Formula; Space group; Functional; Frequency of the most intense IR-active phonon [1/cm]; Intensity of the strongest IR band [km/mol]; Summed IR intensity ΣI_IR [km/mol]; Maximum polar LO phonon wavenumber [1/cm]
AgAsTeO₆; P-31c; r²SCAN; 528; 2352; 5021; 717
ScZn₃P₃; P6₃/mmc; r²SCAN; 241; 3257; 5461; 398
phospham (PN₂H); P2/c; r²SCAN; 1307; 628; 4466; 3495
TlIn3F10; Pmma; r²SCAN; 521; 438; 3356; 587
trirutile zinc tantalate; -; r²SCAN; 204; 3736; 13900; 881
InCrSbO₆; P4₂nm; r2SCAN+U and HSE06; 430; 3189; 11271; 785
Rb2Te2; Pbam; r2SCAN+rVV10 and r2SCAN; 93; 62.6; 180; 118
Ba₂SrY₂Cu₂PtO₁₀; C2/m; r2SCAN and HSE06; 577; 2023; 11206; 681
Ca₃MgMnO₆; R-3c; r2SCAN+U and HSE06; 392; 2310; 8530; 705
BaCu(SeO₃)₂; P2₁/c; r2SCAN and HSE06; 671; 913; 4349; 851
AuAsS; Pca2₁; r2SCAN+rVV10 and r2SCAN; 299; 127; 458; 367
selenium(IV) oxide (SeO₂); Cc; r2SCAN+rVV10 and r2SCAN; 645; 304; 1582; 974